First-principles data

bare Cu(111), surface Cu atom (bonded to 9 Cu, and to Ge of the adsorbate; 0.1 Å below the adsorbate-free surface's top heavy atom) beside reacted GeBr4 (split into Br2Ge (on Cu) and 2 × Br (on Cu)), coverage 1.14 per nm²
functional: r2SCAN ΔSCF on r2SCAN+rVV10 geometries
remark: its lab check passed, but had no case like this; other products may be lower
core-level Cu 2p3/2 binding energy (from the Fermi level, calibrated to one measured line): 933.12 eV
core-level Cu 2p3/2 binding-energy shift (relative to the substrate's own line): 0.32 eV
initial-state part of the Cu 2p3/2 shift (relative to the substrate's own line): 0.42 eV
final-state (screening) part of the Cu 2p3/2 shift (relative to the substrate's own line): -0.10 eV